Compound, Symmetry, System, Functional, Remark, Result
GaInZnO₄, No. 160, "Sb replacing Zn, ordered model, q = +3, n_def = 1×10²⁰ cm⁻³, without phonon-carrier scattering", r²SCAN + T-matrix and Boltzmann transport, "this method missed its lab check on dopants that give free carriers; the defect's scattering is probably a little low; the real, disordered material conducts heat much less well", "average phonon-defect relaxation rate 1/τ at 0.5 THz, force-constant change only 0.047 ns⁻¹"
B3 AlSb, -, "O interstitial, zero net charge", r2SCAN, -, d_NN(O–Al) 1.69 Å; d_NN(O–Sb) 1.94 Å; interatomic distance r_O–Sb (2nd nearest Sb) 3.26 Å; 2nd to 3rd shortest O–Al interatomic distance 3.40 Å
F-43m BAs with [C_B] = 2.3×10²¹ cm⁻³ (6.25% of B sites), -, "periodically doped with neutral impurities, r2SCAN cell parameters from before doping, excluding SOC", LAK on r²SCAN geometries, not checked against measurements, electron Fermi energy (E_F − E_c) from the unperturbed host band structure at the same carrier concentration 0.436 eV; density of states at the Fermi energy for a rigid-band model of the pristine host with equal electron density 9.3e+21 per eV per cm³
"SiO₂(101) (α-cristobalite, 4.9 single silanols/nm²)", -, "reaction O-SiH2(NHtBu)* + iPrOH → O-SiH2(OiPr)* + tBuNH2 (co-reactant's ligand exchange; following O-H* + SiH2(NHtBu)2 → O-SiH2(NHtBu)* + tBuNH2; the grafted Si is bonded to one O of the surface), cell area 1.63 nm²", HSE06-D3(BJ)//r²SCAN+rVV10, not checked against measurements; the by-product is still bonded, "energy change on going from infinitely separated reactants to surface-bound products, before any desorb -0.26 eV; desorption energy of the gas-phase product 0.16 eV"
individual Pt atom on the (110) surface of Ir, -, -, PBEsol, -, "shortest interatomic distance to Ir at the top of the lowest hopping barrier 2.47 Å; transition-state height above the clean surface's topmost atom, for the lowest-barrier hop 1.56 Å; Bader charge at the saddle point of the lowest-barrier hop -0.18 e; abs(m_s) of the adatom from Hirshfeld partitioning, saddle point of the lowest-barrier hop 0.00 Bohr magnetons"
"amorphous multicomponent oxide with In, Ga and Zn cations in a mole ratio of 2:3:1", -, "O atom (neighbours Ga at 1.89 Å (which has 4 O), In at 2.08 Å (6 O), In at 2.12 Å (6 O); 3.74 Å from the defect) at interstitial H (charge -1; as H on metal; nearest metals Ga at 1.9 Å, Ga at 2.0 Å, In at 2.0 Å, Zn at 2.6 Å and In at 3.3 Å)", LAK ΔSCF on r²SCAN geometries, "not checked against measurements; a learned potential made the glass; usually not the lowest form at this charge; without the cell's charged background, about 0.2 eV higher per unit of positive charge", "E_B(O 1s) − ⟨E_B(O 1s, defect-free film)⟩ -0.05 eV"
gas-phase silylation MgCp2 + SiH4 → Mg(SiH3)Cp + CpH, -, -, ωB97M-V//ωB97X-D3(BJ), not checked against measurements, activation enthalpy ΔH‡ at 298 K for the singlet pathway from isolated reactants 161.8 kJ mol⁻¹
orthorhombic Sb2Se3, Pnma, "Pt on Sb's site, on the 4c site with 6 Se neighbours at a mean 2.95 Å", r²SCAN+rVV10, -, "nearest-neighbor Pt-Se distance (charge state +3) 2.44 Å; distance of the Pt atom from the lattice site, charge +3 0.64 Å; nearest-neighbor Pt-Se distance (charge state +1) 2.48 Å; distance of the Pt atom from the lattice site, charge +1 0.18 Å; nearest-neighbor Pt-Se distance (charge state -1) 2.43 Å; distance of the Pt atom from the lattice site, charge -1 1.17 Å"
bilayer of MoSiGeN4 (N-Si-N-Mo-N-Ge-N from the bottom) on WSi2N4 with its upper layer shifted 1/6 of the cell's long diagonal from AbBcBbA AcCbCcA stacking, -, "sites lettered from the bottom, anions in capitals, strained to a common lattice, AbBcBbA BaAcAaB is at 1/3", r²SCAN+rVV10, not checked against measurements, ΔE vs. AbBcBbA BaAcAaB stacking 56.58 meV per unit cell; interlayer distance between facing atomic planes 3.225 Å; ΔV (top vacuum − bottom vacuum) -578.1 mV
near-surface O out-diffusion in Ru(10-10), -, "1.4 × 10¹⁴ O atoms/cm², migration from the most favorable site 2.15–4.3 Å deep to the most favorable one no deeper than 2.15 Å", r²SCAN+rVV10 on rescaled rev-vdW-DF2 geometries, "not checked against measurements; not the effective barrier, as the route passes a lower minimum that would trap the atom", "transition-state energy relative to the initial state, excluding zero-point energy 1.57 eV"
Al₃Pd₂, No. 164, "freestanding NW (wire axis ∥ [2-1-10], D = 0.76 nm), 12 atoms/cell, cell formula Al₇Pd₅", PBEsol on rescaled r²SCAN geometries, partly reconstructed from the ideal cut, density of states at the Fermi level 0.430 states/(eV atom)
amorphous In-Ga-Zn oxide (In:Ga:Zn = 10:1:1), -, "O atom (bonded to 3 In and 1 Ga at 1.85 to 2.31 Å), defect-free, quenched sample 5", LAK on r²SCAN geometries, such values missed their lab check; a learned potential made the glass, ¹⁷O C_Q -2.73 MHz
reaction Ni(CH2CHCH2)2* → Ni(CH2CHCH2)* + CH2CHCH2* on Ni-terminated δ-Ni2Si(100) (axes b < a < c) precovered with 22.9 Ni per nm², -, supercell area of 1.05 nm², rev-vdW-DF2, "this method missed its lab check on clean surfaces' barriers; no saddle, as the path falls straight to the products", "barrier along the proposed path, relative to the gas-phase reactant -3.51 eV"
HfZrO4, Pc, "Mg on Hf's site next to interstitial H, net spin 1 μB at charge -2 and 0 μB at charge -3", HSE06, one charge is never the lowest (negative U); the pair isn't bound at some charges; such values missed their lab check, energy released on relaxing charge state -2 from the equilibrium geometry of charge state -3 to its own 2.35 eV
aqueous [Hg(NO₃)(OH)(H₂O)₂] complex, -, "distorted seesaw, singlet, ligand bound by 1 O; ligand, in any protonation state: nitrate", ωB97M-V/SMD//B3LYP-D4 with no outer waters, -, IAO net charge q(Hg) 1.40 e; q_IAO(NO₃ ligand) -0.80 e; mean net charge per inner-sphere water molecule in the intrinsic atomic orbital basis 0.03 e; OH ligand charge (IAO) -0.64 e; most positive H atomic charge (IAO) 0.422 e
wurtzite AlN, No. 186, "defect pair of Be replacing Al and a N-site vacancy, charge 0, atom: N with 1 Be at 1.71 Å and 3 Al at 1.88 Å, 1.7 Å from the defect", r2SCAN, the vacancy's electrons may be shared out unevenly, N Bader charge q (ground state) -2.42 e; Bader charge difference Δq of N (defective minus pristine crystal) -0.02 e
"amorphous multicomponent oxide with In, Ga and Zn cations in a mole ratio of 3:1:1", -, "Zn atom (neighbours O at 1.99, 2.01 and 2.04 Å; H at 1.63 Å; nearest metal Zn at 3.16 Å; 1.63 Å from the defect) at interstitial H (charge -1; as H on metal; nearest metals Zn at 1.6 Å, In at 2.3 Å, In at 2.6 Å, Zn at 3.7 Å and Ga at 3.7 Å)", LAK on r²SCAN geometries, "such values missed their lab check; a learned potential made the glass; usually not the lowest form at this charge; includes a lasting rearrangement of the glass; the sign means little, as η is near 1", ⁶⁷Zn quadrupolar coupling constant C_Q -12.1 MHz; electric-field-gradient (EFG) asymmetry η 0.92
β-Si3N4, P63/m, "Pd on Si's site, charge -1, spin 3/2, about Cs symmetry, nucleus: Pd with 4 N at 1.95 to 2.03 Å, part of the defect and with the most spin", PBEsol on HSE06 geometries, "transition-metal guests' couplings missed their lab check; the ground state is unsure; the orbital term is left out, and may be large", ¹⁰⁵Pd axial hyperfine constant b (with A∥ = a + 2b) -6.17 MHz
non-crystalline In-Zn oxide of metal composition In:Zn = 1:1, -, "In atom (bonded to 6 O; 3.83 Å from the defect) at interstitial H (charge -1; as H on metal; nearest metals Zn at 1.6 Å, Zn at 1.6 Å, In at 2.9 Å, In at 2.9 Å and In at 3.2 Å)", LAK on r²SCAN geometries, "such values missed their lab check, which had only other elements; a learned potential made the glass; usually not the lowest form at this charge; includes a lasting rearrangement of the glass", ¹¹⁵In nuclear quadrupole coupling constant (C_Q) 296 MHz
water-induced Ge–Si bond scission in aqueous GeF₃-SiH₃ (a molecular model of SiGe), -, associative reaction in pure water with 3 more waters included explicitly, ωB97M-V/SMD//B3LYP-D4, this method missed its lab check; ωB97M-V's barriers for Ge and SiGe are far above those from measured etch rates, implicit solvation contribution to the free energy barrier at 25 °C -29.8 kJ mol⁻¹; thermal correction to ΔH‡ at 25 °C (ZPE not included) -0.8 kJ mol⁻¹
initially uncovered monoclinic-phase HfO₂ (-111) facet following adsorption of 5.3 HF per square nanometre, -, 1.31 nm² supercell, rev-vdW-DF2//r²SCAN+rVV10, "a rebuilt layer, which a real surface needn't reach", "E_vac(modified) − E_vac(unmodified), each relative to the potential deep in the slab 0.02 eV"
single Cu atom adsorbed on the Au(111) surface at a biaxial tensile strain of 3%, -, -, RPBE, the same calculation in r2SCAN+rVV10 missed its lab check on metal adatoms, "adatom adsorption energy E_ads (gas-phase atom as zero, negative if bound) -2.302 eV"
gas-phase dissociative ionization e⁻ + TeCl(OSiMe3) → Te(OSiMe3)⁺ + Cl + 2 e⁻, -, -, CCSD(T)//ωB97X-D3(BJ), not checked against measurements, thermochemical threshold at 0 K 10.59 eV
monoclinic Ga₂O₃, -, "Br replacing O, O site, CN = 3, incl. 2 Ga_oct, q = +1, N_def = 1×10^20 cm^-3, free-carrier scattering omitted", r²SCAN + T-matrix and Boltzmann transport, this method missed its lab check on dopants that give free carriers; the defect's scattering is probably a little low; the longest shear waves are probably too slow, "average phonon-defect relaxation rate 1/τ at 1 THz, force-constant change only 0.31 ns⁻¹"